Computed values

When B in an interstitial position (B_i) in cubic titanium trialuminide is calculated with r²SCAN, the change in cell volume induced by one extra boron atom is 11.0 Å³ and the difference in total cell magnetic moment (with minus without one interstitial B atom) is 0.00 μB.